DFT results

When TiMnAs (space group Pnma) is calculated with r2SCAN, the total magnetic moment per atom is 0.69 μB per atom.
We ran r2SCAN on the Nb-Ni-Sn compound NbNi15Sn4 (space group P4/mmm) and found that its volume-normalized absorption cross section of a small nanosphere in water (400–700 nm) is 16 μm²/μm³ and its volume-normalized absorption cross section of a small nanosphere in water (700–1350 nm) is 2.9 μm²/μm³.
When C9H20N2O4 (space group P21) is calculated with r2SCAN+rVV10 shifted to the HSE06 gap, the static index of refraction (electronic only) is 1.57, the ε_inf is 2.47, the refractive index at 589 nm is 1.58, the optical anisotropy Δn in the long-wavelength limit is 0.043, the birefringence at 589 nm is 0.045 and the V_d is 67.
When MnUF6·3H2O (space group C2/c) is calculated with r2SCAN+U, the energy above the hull (EAH) is 0.0 meV per atom and the mass density is 4.43 g/cm^3. Measurements on it find a density of 4.41 g/cm³ (monoclinic).
We ran r2SCAN+rVV10 on Y8BTe3Se3 (space group R-3m) and found that its mean Bader atomic volume of yttrium is 19.4 Å³, its mean Bader atomic volume of boron is 26.2 Å³, its mean Bader atomic volume of tellurium is 42.3 Å³ and its mean Bader atomic volume of selenium is 34.0 Å³.
When YSrSi4N7 (space group P63mc) is calculated with GW (G0W0@r2SCAN), the calculated bandgap energy is 4.79 eV.
When Cs6UO6 (cesium uranium oxide) (space group R-3) is calculated with r2SCAN+rVV10, the m* of holes parallel to the (001) plane is 2.8 mₑ and the m_h* along c is 2.2 mₑ.
When Ho2Ru3Ge5 (holmium ruthenium germanide) (space group Ibam) is calculated with r2SCAN, the unscreened Drude ħω_p is 1.57 eV, the lowest of the three principal unscreened plasma energies is 0.85 eV, the lowest plasmon frequency is 18.59 eV, the solar absorptance of an opaque sample is 52 %, the visible transmittance T_vis at a film thickness of 10 nm is 26 % and the bandwidth of hyperbolic dispersion is 0.00 eV.